Task: estimate the r2SCAN+rVV10 result for Na2PSe2S (C2/m).
Answer: cell volume per atom 24.4 Å3/atom

Task: estimate the DFT (r2SCAN) result for HfTaRu2 (P4/mmm).
Answer: cell volume per atom 16.3 Å3/atom